Calculated properties

formula & symmetry & system & method & remark & result \\
\hline
reaction HI* → H* + I* on Rh(111) precovered with 2.5 Me-amd per nm² & - & 1.57 nm² cell, Me-amd: N,N'-dimethylacetamidinate & rev-vdW-DF2 & not checked against measurements & reaction energy at infinite separation of the adsorbed species -2.05 eV \\
h-BN-like ZnS with 16.7% Cd substitution on the cation sublattice, layers constrained to be planar & - & unstressed, disorder represented by a single Zn$_{40}$Cd$_8$S$_{48}$ quasirandom cell & r²SCAN & not checked against measurements & relative energy with respect to the wurtzite phase 318.8 meV per formula unit \\
cubic Al$_3$GaP$_4$ & P$\bar{4}$3m, #215 & Cu$_\text{Al}$, ordered alloy & r²SCAN & this charge state isn't settled & copper Bader net charge at a total defect charge of 0 0.39 e \\
cubic Al$_{8}$SbAs$_{7}$ & No. 216 & substitutional bismuth on the aluminum site, ordered alloy, 16e site, 4 As neighbours at a mean 2.48 Å & r2SCAN with HSE06 band edges & a charge may not be stable & q$_{max}$ (stable charge states) 2 e \\
F on O's site in a stack of amorphous SiO2 between TaN(001) electrodes with 4.0 more O per nm² & - & 9.2 Å from the electrode's outer plane at interface 1, in the amorphous SiO2, at a site bonded to 2 Si, 8.0×10¹³ per cm² & LAK & one site in one model; a lone defect's would differ; not checked against measurements & formation energy with E$_F$ at the electrode Fermi level, relative to F$_2$ and O$_2$ molecules 2.06 eV \\
amorphous ternary oxide containing indium and gallium in a mole ratio of 1 to 5 & - & O atom (bonded to 2 In and 1 Ga at 1.92 to 2.05 Å), pristine structure from quench run 7 & r2SCAN with semicore states & such values missed their lab check; a learned potential made the glass & C_Q(¹⁷O) 5.91 MHz \\
amorphous ternary oxide containing gallium and zinc in a mole ratio of 1 to 2 & - & O atom (bonded to 1 Ga and 2 Zn; 2.88 Å from the defect) at interstitial H (charge -1; as a hydroxyl; nearest metals Ga at 2.4 Å, Ga at 2.6 Å, Zn at 2.6 Å, Zn at 2.8 Å and Zn at 3.0 Å) & LAK on r2SCAN geometries & such values missed their lab check; a learned potential made the glass; metals trap two of the electrons, and in HSE06 such forms are almost never as stable as charge +1 & C_Q(¹⁷O) 4.64 MHz \\
scission of surface-bound SiI$_2$(CH$_3$)$_2$ into surface-bound SiI$_2$CH$_3$ and CH$_3$ on Cu(111) & - & - & r2SCAN+rVV10//rev-vdW-DF2 & the same calculation in rev-vdW-DF2 missed its lab check; the path may rise further; only an estimate, as no saddle converged; further bonds break past the saddle; the top lies below the separated reactants or products & forward activation barrier from the adsorbed reactant 0.30 eV; transition-state energy relative to the gas-phase reactant -0.69 eV \\
bare (111) slab of bixbyite-phase In$_2$O$_3$ & - & surface In atom (bonded to 5 O, and to Cl of the adsorbate; 0.8 Å below the adsorbate-free surface's top heavy atom; one of 2 alike) beside reacted SiHCl3 (split into Cl2HSi (on O) and Cl (on In)), adsorption density 0.56 nm⁻² & r2SCAN+rVV10 & other products may be lower & minimum In–O bond length 2.13 Å; d$_{max}$(In–O) 2.31 Å; length of the In-Cl bond to the adsorbed species 2.71 Å \\
Ru(0001), with a quarter layer of O in hcp hollows (2×2) & - & Nb atom (bonded to 5 Cl, and to O of the surface) of intact adsorbed NbCl5, coverage 0.99 per nm² & r2SCAN ΔSCF on r2SCAN+rVV10 geometries & not checked against measurements; less sure for a transition metal in a compound & Nb 3d5/2 BE shift from Nb with 5 bonded Cl neighbors in NbCl$_5$ vapor (WF of the adsorbate-free surface added) -4.48 eV; initial-state Nb 3d5/2 binding energy shift (vs. Nb bound to 5 Cl in gaseous NbCl$_5$, work function of the adsorbate-free surface added) -1.05 eV; final-state (FS) term of the Nb 3d5/2 CLS (ref. Nb bound to 5 Cl in NbCl$_5$ gas, adsorbate-free surface WF added) -3.43 eV \\
gaseous V(tBu)Cl3 & - & name: (tert-butyl)trichlorovanadium & binary-encounter-Bethe (BEB) theory on Hartree-Fock orbitals with an ωB97M-V threshold & not checked against measurements & total ionisation cross section σ$_{ion}$ for 70 eV electrons 21.7 Å²; total ionisation cross section σ$_{ion}$ for 100 eV electrons 21.2 Å²; total ionisation cross section σ$_{ion}$ for 200 eV electrons 16.9 Å²; total ionisation cross section σ$_{ion}$ for 500 eV electrons 9.98 Å²; total ionisation cross section σ$_{ion}$ for 1000 eV electrons 6.06 Å² \\
amorphous ternary oxide containing indium and zinc in a mole ratio of 1 to 2 & - & O atom (bonded to 2 In and 2 Zn; to 2 In and 3 Zn without the defect; 3.14 Å from the defect) at an O vacancy (charge 0; the missing O was bonded to 2 In and 2 Zn; nearest metals Zn at 2.1 Å, Zn at 2.2 Å, In at 2.3 Å, In at 2.6 Å and Zn at 3.3 Å) & r²SCAN & such values missed their lab check; a learned potential made the glass; the sign means little, as η is near 1 & C_Q(¹⁷O) -2.87 MHz; electric-field-gradient (EFG) asymmetry η 0.96 \\
(101)-oriented alpha-cristobalite SiO$_2$ with 4.9 Q3 Si-OH surface sites per nm² & - & band of the torsion of OH bonded to Si (mixed with the bend of OH bonded to Si and Ta; torsion of OH bonded to Ta; the lower in wavenumber of 2 such; 2 modes per cell) at the reacting site before the step Ta-O-H* + HfCl4 → Ta-O-HfCl3* + HCl (earlier: TaCl5 binds at O-H and loses Cl as HCl, then H2O replaces the grafted group's Cl with OH, releasing HCl (four times)), 1.6 nm² supercell & r2SCAN+rVV10 & such values missed their lab check in r2SCAN+rVV10; less sure, as it couples to atoms that were held & intensity-weighted harmonic frequency ΣI_iω_i/ΣI_i 560 cm^-1; harmonic frequency of the deuterated isotopologue (D replacing H) 415 cm^-1 \\
metathesis reaction SnCl$_4$ + SiH(CH$_3$)$_3$ → SnHCl$_3$ + SiCl(CH$_3$)$_3$ in the gas phase & - & - & transition-state theory with Eckart tunneling on PW6B95-D3(BJ)//ωB97X-D3(BJ) & not checked against measurements & base-10 logarithm of the limiting high-pressure rate constant k$_∞$ in cm³ molecule⁻¹ s⁻¹ at 100 °C -29.1; base-10 logarithm of the limiting high-pressure rate constant k$_∞$ in cm³ molecule⁻¹ s⁻¹ at 200 °C -26.0; base-10 logarithm of the limiting high-pressure rate constant k$_∞$ in cm³ molecule⁻¹ s⁻¹ at 300 °C -23.9; base-10 logarithm of the limiting high-pressure rate constant k$_∞$ in cm³ molecule⁻¹ s⁻¹ at 400 °C -22.5 \\
HfO2 & Pca21 & Ti on Hf's site next to Zr on Hf's site, charge +1, spin 1/2, about C1 symmetry, nucleus: Ti with 7 O at 1.88 to 2.27 Å, part of the defect, 2.15 Å from the atom with the most spin & r2SCAN on HSE06 geometries & transition-metal guests' couplings missed their lab check; a lower, rearranged state exists; the electron may be partly the host's own; the orbital term is left out, and may be large; in a test radical the isotropic part was over 25% off the all-electron value & dipolar hyperfine constant T for ⁴⁷Ti (A∥ = a$_{iso}$ + 2T) -0.19 MHz \\
monoclinic ZrO$_2$ & - & Sr$_\text{Zr}$-F$_\text{O}$ pair, net charge -1, at the O lattice position having 3 Zr atoms 2.05 to 2.16 Å away & r²SCAN & - & Bader charge on a single O atom at 3.3 Å from the defect centre -1.36 e; Bader charge on a single O atom at 3.4 Å from the defect centre -1.36 e; average net Bader charge of 2 oxygen atoms at a distance of 3.5 Å from the defect centre -1.33 e; Bader charge on a single O atom at 3.6 Å from the defect centre, the lower of 2 distinct values there -1.36 e; Bader charge on a single O atom at 3.6 Å from the defect centre, the higher of 2 distinct values there -1.30 e; Bader charge on a single Zr atom at 4.1 Å from the defect centre 2.64 e \\